Simulation summary

Pb3Sn2S5 (C2/m), (010) surface plane, 5.8 Å thin film by PBE0@PBE => calculated E_gap 2.97 eV
Hg3Zn2SeTe4 (Cm) by PBE => G_VRH 15.96 GPa, Hill Young's modulus EH 42.12 GPa, νH 0.319, speed of sound (longitudinal, polycrystalline) 2.982 km s⁻¹, polycrystalline transverse sound velocity 1.536 km s⁻¹, Debye temperature derived from elastic moduli 160.6 K
AuScO2 (P6_3/mmc), (10-10) surface plane, 13.9 Å thin film by WC => EA 3.34 eV
ordered Al0.75In0.25P0.25As0.75 (Amm2), As_In^0, cell size N_atoms = 32 by HSEsol => calculated largest eigenvalue gap in the neighborhood of the Fermi level 0.638 eV, calculated highest occupied to lowest unoccupied eigenvalue gap 0.638 eV
ordered GaTe0.75S0.25 (P3m1), S_Te^0 (site 3 of 3), biaxially strained by -2% in the (0001) plane, supercell of 32 atoms, pure-element chemical potentials by r2SCAN (remark: doubtful: it includes the strain energy of another functional's geometry) => formation enthalpy -0.86 eV
Ga4ScAlAs6 (Cm), neutral H interstitial, 36-atom cell, from the pure elements by PBEsol (remark: doubtful: it includes the strain energy of another functional's geometry) => formation enthalpy 0.62 eV
L12 AgAu3 (Pm-3m) by RPBE => DOS near EF (about ±0.4 eV) 0.289 states/eV per atom, G_VRH 20.78 GPa, Hill Young's modulus EH 58.33 GPa, mixing enthalpy (reference states: Au and Ag, both in space group Fm-3m) -43.02 meV atom⁻¹
Mg6P3Br2Cl (R32) by PBE => formation enthalpy -0.77 eV/atom
tetragonal SnO, Ga_Sn, 1 of 16 replaced by LDA => DOS near EF (about ±0.4 eV) 0.097 states/eV per atom
ordered InSe0.5S0.5 (P3m1), free-standing 2D crystal, 2-layer slab by optB88-vdW => EA 4.82 eV
beta-AgI, Te_I, 1 of 18 replaced by LDA (remark: doubtful) => net spin magnetisation per cell 0.000 μ_B, largest single-site spin moment (m_max) 0.000 μ_B
WSeTe (P6_3mc), As_Se, 1 of 8 replaced by r2SCAN+D3(BJ) => length of lattice vector a 3.429 Å, length of lattice vector c 13.35 Å, average distance from the dopant site to its 3 nearest neighbors 2.519 Å, change in cell volume per atom -0.763 %
CuSc (Cmcm), (010) surface plane, 9.9 Å thin film by PBEsol => surface energy γ 1.29 J m⁻²
ordered Mg0.5Zn0.5O (P3m1) by PBE => length of lattice vector a 3.280 Å, length of lattice vector c 10.55 Å
GeSb2S2Te2 (R3m), neutral Sb interstitial, 28-atom cell, from the pure elements by rev-vdW-DF2 => formation enthalpy 1.65 eV
NbW (Cmmm), (010) surface plane, 4.5 Å thin film by r2SCAN => calculated E_gap 0.00 eV